DFT results

Crystal, Case, Functional, Remark, O 1s XPS binding energy shift (initial-state approximation) referenced to the mean of all O sites in the defect-free film [eV], Initial-state O 1s core-level shift (CLS) from the same atom's binding energy in the pristine structure [eV]
"amorphous multicomponent oxide with In, Ga and Zn cations in a mole ratio of 3:2:1", "O atom (bonded to 2 In and 1 Ga; 2.79 Å from the defect) at interstitial H (charge -1; as H on metal; nearest metals In at 1.8 Å, In at 1.9 Å, Zn at 3.0 Å, In at 3.2 Å and Ga at 3.2 Å)", r2SCAN, "not checked against measurements; a learned potential made the glass; usually not the lowest form at this charge; includes a lasting rearrangement of the glass; without the cell's charged background, about 0.2 eV higher per unit of positive charge; with the core hole its sign may differ", -0.01, -0.09